Computed values

With r2SCAN+rVV10, we obtain for the (0001) surface of Sn2As2Te5 [P-3m1] an IP of 5.0 eV.